Simulation summary

Bi2Sn5S8 in P-3m1 was studied in r²SCAN+rVV10, where its n(S 3p) per atom summed over filled states equals 4.6 and its occupied S 3p band center relative to the Fermi level equals -3.74 eV.

Within r²SCAN+rVV10, C9H12N2O5 in P21 is found to have a n(N 2p) per atom summed over filled states of 3.9 and a band center ε_2p − E_VBM of occupied N states of -6.00 eV.

Within r2SCAN meta-GGA, DyNiGe3 in Cmmm is found to have a n(Dy 5d) per atom summed over filled states of 2.3, an occupied Dy 5d band center relative to the Fermi level of -2.96 eV, a n(Ni 3d) per atom summed over filled states of 8.9, an occupied Ni 3d band center relative to the Fermi level of -2.61 eV, a n(Ge 4s) per atom summed over filled states of 1.4 and an occupied Ge 4s band center relative to the Fermi level of -9.21 eV.

Within r2SCAN meta-GGA, NaTl2IrF6 in Fm-3m is found to have a n(Tl 6s) per atom summed over filled states of 1.9, a band center ε_6s − E_VBM of occupied Tl states of -3.75 eV, a n(Tl 6p) per atom summed over filled states of 0.4, a band center ε_6p − E_VBM of occupied Tl states of -5.10 eV, a n(Ir 5d) per atom summed over filled states of 7.0 and a band center ε_5d − E_VBM of occupied Ir states of -1.81 eV.

Rh6RuTi in P4/mmm was studied in r2SCAN meta-GGA, where its n(Ti 3d) per atom summed over filled states equals 2.7, its occupied Ti 3d band center relative to the Fermi level equals -2.56 eV, its n(Ru 4d) per atom summed over filled states equals 7.1, its occupied Ru 4d band center relative to the Fermi level equals -3.25 eV, its n(Rh 4d) per atom summed over filled states equals 8.2 and its occupied Rh 4d band center relative to the Fermi level equals -3.11 eV.

Within r²SCAN+rVV10, C9H11Cd2NO13 in P-1 is found to have a n(C 2p) per atom summed over filled states of 2.2, a band center ε_2p − E_VBM of occupied C states of -5.26 eV, a n(O 2p) per atom summed over filled states of 4.9 and a band center ε_2p − E_VBM of occupied O states of -3.37 eV.

Within r2SCAN meta-GGA, La3As2O7Cl in P42/mnm is found to have a n(As 4p) per atom summed over filled states of 1.8, a band center ε_4p − E_VBM of occupied As states of -3.83 eV, a n(O 2p) per atom summed over filled states of 4.8, a band center ε_2p − E_VBM of occupied O states of -2.92 eV, a n(Cl 3p) per atom summed over filled states of 5.5 and a band center ε_3p − E_VBM of occupied Cl states of -2.99 eV.

BaNbO2N in P4mm was studied in r2SCAN meta-GGA, where its n(Ba 5p) per atom summed over filled states equals 5.9, its band center ε_5p − E_VBM of occupied Ba states equals -10.86 eV, its n(Nb 4d) per atom summed over filled states equals 2.9, its band center ε_4d − E_VBM of occupied Nb states equals -3.20 eV, its n(O 2p) per atom summed over filled states equals 5.0 and its band center ε_2p − E_VBM of occupied O states equals -2.84 eV.

RhMnLaSi2 in I-4m2 was studied in r2SCAN meta-GGA, where its n(Rh 4d) per atom summed over filled states equals 8.4, its occupied Rh 4d band center relative to the Fermi level equals -2.99 eV, its n(Si 3p) per atom summed over filled states equals 3.0 and its occupied Si 3p band center relative to the Fermi level equals -3.25 eV.

CeIrAl4Si2 in P4/mmm was studied in r2SCAN meta-GGA, where its n(Ce 5d) per atom summed over filled states equals 2.2, its occupied Ce 5d band center relative to the Fermi level equals -3.24 eV, its n(Ce 4f) per atom summed over filled states equals 1.3, its occupied Ce 4f band center relative to the Fermi level equals -0.45 eV, its n(Ir 5d) per atom summed over filled states equals 8.3 and its occupied Ir 5d band center relative to the Fermi level equals -3.61 eV.

Pt2NiCa2 in Immm was studied in r2SCAN meta-GGA, where its n(Ni 3d) per atom summed over filled states equals 8.9, its occupied Ni 3d band center relative to the Fermi level equals -1.27 eV, its n(Pt 5d) per atom summed over filled states equals 9.3 and its occupied Pt 5d band center relative to the Fermi level equals -3.27 eV.

Ni2Sc5Te in I4/mcm was studied in r2SCAN meta-GGA, where its n(Sc 3d) per atom summed over filled states equals 1.9, its occupied Sc 3d band center relative to the Fermi level equals -1.67 eV, its n(Ni 3d) per atom summed over filled states equals 8.8, its occupied Ni 3d band center relative to the Fermi level equals -2.28 eV, its n(Te 5s) per atom summed over filled states equals 1.7 and its occupied Te 5s band center relative to the Fermi level equals -12.89 eV.

C18H12CuIN6S2 in P-1 was studied in r²SCAN+rVV10, where its n(Cu 3d) per atom summed over filled states equals 9.7, its band center ε_3d − E_VBM of occupied Cu states equals -0.95 eV, its n(C 2p) per atom summed over filled states equals 2.4, its band center ε_2p − E_VBM of occupied C states equals -6.32 eV, its n(N 2p) per atom summed over filled states equals 3.3 and its band center ε_2p − E_VBM of occupied N states equals -5.05 eV.

W3Nb in Fm-3m was studied in r2SCAN meta-GGA, where its n(Nb 4d) per atom summed over filled states equals 4.3, its occupied Nb 4d band center relative to the Fermi level equals -2.53 eV, its n(W 5d) per atom summed over filled states equals 4.9 and its occupied W 5d band center relative to the Fermi level equals -2.59 eV.

UOCl4 in I4/m was studied in r²SCAN+rVV10, where its n(Cl 3p) per atom summed over filled states equals 5.1 and its band center ε_3p − E_VBM of occupied Cl states equals -1.21 eV.

AlIrFeMn in F-43m was studied in r2SCAN meta-GGA, where its n(Al 3p) per atom summed over filled states equals 2.6 and its occupied Al 3p band center relative to the Fermi level equals -4.05 eV.